First-principles data

Crystal & Symmetry & Theory & Remark & Result \\
\hline
yttrium gallium phosphide Y2GaP & Cmcm, orthorhombic & Boltzmann equation in the hybrid HSE06 & without scattering by electrons; metallic, and in good metals electrons carry most of the heat; the lattice part leaves out scattering by electrons, so may be too high & charge-carrier thermal conductivity LσT at 300 K calculated with r²SCAN 19.00 W/(m·K); max/min LTC anisotropy at 300 K (DFT-HSE06 + BTE) 3.03; lowest principal lattice thermal conductivity (LTC) at 300 K from an HSE06 phonon BTE calculation 4.18 W/(m·K); average lattice thermal conductivity at 300 K from the Boltzmann transport equation (HSE06) 9.10 W/(m·K) \\
CuGeAsTe & R3m & Boltzmann equation in r²SCAN+rVV10 & without scattering by electrons; metallic, and in good metals electrons carry most of the heat; the lattice part leaves out scattering by electrons, so may be too high & charge-carrier thermal conductivity LσT at 300 K calculated with r²SCAN 15.00 W/(m·K); lattice thermal conductivity anisotropy κ_max/κ_min at 300 K (dispersion-corrected r2SCAN) 1.05; minimum over directions of the lattice thermal conductivity (LTC) at 300 K using r²SCAN with a dispersion correction 12.71 W/(m·K); orientation-averaged phonon thermal conductivity at 300 K from r²SCAN Boltzmann transport calculations 13.11 W/(m·K) \\
Hf2AlN MAX phase & P63/mmc & r2SCAN meta-GGA & without scattering by electrons; metallic, and in good metals electrons carry most of the heat; the lattice part leaves out scattering by electrons, so may be too high & Wiedemann–Franz electronic thermal conductivity at 300 K 40.00 W/(m·K); BTE-calculated LTC along the a axis at 300 K using r2SCAN 28.05 W/(m·K); κ_lat,b (300 K, BTE, r2SCAN) 28.05 W/(m·K); κph ∥ c (300 K, BTE, r2SCAN) 16.17 W/(m·K); r2SCAN-BTE orientationally averaged lattice thermal conductivity at 300 K in the isotopically pure limit 25.06 W/(m·K); lattice contribution to the thermal conductivity at 300 K, maximized over direction (Boltzmann equation, r2SCAN functional) 28.05 W/(m·K) \\